Computed values

TaNbC in P3m1 / PBEsol / E_form -0.61 eV per atom
BaGa₂H₂ in P3̄m1 / PBEsol / E_form -0.51 eV per atom
WMoCSi in P3m1 / AM05 / E_form -0.12 eV per atom
Ti₄C₃N in Pm3̄m / LDA / E_form -1.29 eV per atom